Simulation summary

Within r²SCAN+rVV10, barium gallium aluminum selenide (BaGaAlSe4) in P4/nbm (at a temperature of 600 K) is found to have a κ_L of 1.4 W/(m K), an isotopically pure κ_ph of 1.4 W/(m K), a lattice thermal conductivity of a polycrystal with 100 nm grains of 1.1 W/(m K), a lattice thermal diffusivity of 0.98 mm²/s, a constant-volume heat capacity of 1.42 MJ/(m³ K) and a mode-heat-capacity-weighted average anharmonic linewidth as a percentage of frequency of 3.0.

Within r²SCAN+SOC, CB electrons in silver orthoarsenate (Ag3AsO4) in C2/c (remark: The undoped crystal's own electrons and holes change the coefficient by 10 μV/K or more up to 10¹⁹ per cm³ at 600 K and up to 10¹⁹ at 900 K, and the second set's often at heavier doping and lower temperature too. Those values hang on the gap, and on giving electrons and holes the same relaxation time. r2SCAN usually makes a gap too narrow. HSE06 gives these bands a gap of 1.28 eV) is found to have a S (600 K, doping 1e+18 cm⁻³) of -262 uV/K, a S (600 K, doping 1e+19 cm⁻³) of -284 uV/K and a S (600 K, doping 1e+20 cm⁻³) of -131 uV/K.

CB electrons in stannous fluoborate (Sn(BF4)2) in C2/m was studied in HSE06+SOC, where its S (900 K, doping 1e+18 cm⁻³) equals -682 uV/K, its S (900 K, doping 1e+19 cm⁻³) equals -484 uV/K, its S (900 K, doping 1e+20 cm⁻³) equals -289 uV/K and its S (900 K, doping 1e+21 cm⁻³) equals -117 uV/K.

Within r²SCAN+SOC, iron diarsenide (FeAs2) in Pnnm (remark: The undoped crystal's own electrons and holes change the coefficient by 10 μV/K or more up to 10¹⁹ per cm³ at 600 K and up to 10²⁰ at 900 K, and the second set's often at heavier doping and lower temperature too. Those values, of which some even have their sign reversed, hang on the gap, and on giving electrons and holes the same relaxation time. r2SCAN usually makes a gap too narrow. HSE06 gives these bands a gap of 1.29 eV) is found to have a Seebeck coefficient S_c of the undoped material at 300 K of -366 uV/K, a Seebeck coefficient S_c of the undoped material at 600 K of -246 uV/K and a Seebeck coefficient S_c of the undoped material at 900 K of -206 uV/K.

Within r²SCAN+SOC, holes in Ga2TeS4 in I4/m is found to have a S (600 K, doping 1e+18 cm⁻³) of 663 uV/K, a S (600 K, doping 1e+19 cm⁻³) of 466 uV/K, a S (600 K, doping 1e+20 cm⁻³) of 274 uV/K and a S (600 K, doping 1e+21 cm⁻³) of 120 uV/K.

YAgTe2O8 in I-4 (at 600 K) was studied in DFT (r2SCAN), where its median heat-carrier MFP equals 5.8 nm, its median v_g of heat-carrying phonons equals 2.2 km/s and its median lifetime of heat-carrying phonons equals 2.3 ps.

Cr2MgGe4O12 in C2 was studied in r²SCAN+U and HSE06 (remark: signs depend on the cell's orientation), where its piezoelectric stress constant (e34) equals 0.27 C m⁻² and its piezoelectric stress constant (e36) equals 0.17 C m⁻².

Within r²SCAN+rVV10 and r²SCAN, CsCl-type muriate of potash is found to have a wavenumber ν̃ of the most intense IR line of 132 cm⁻¹, an integrated intensity of the strongest infrared absorption band of 216 km/mol, a summed IR intensity ΣI_IR of 216 km/mol and a highest LO frequency of the IR-active modes of 212 cm⁻¹. In experiments on KCl (Fm-3m), the zone-centre LO phonon is 212 cm⁻¹ (derived from TO frequency and measured dielectric constants, Lyddane-Sachs-Teller relation).